| Compound | Symmetry | Functional | Calculated direct gap Eg,dir [eV] |
|---|---|---|---|
| Cd1 F1 Sb1 Sr1 | P4/nmm | HSE06@PBE | 1.363 |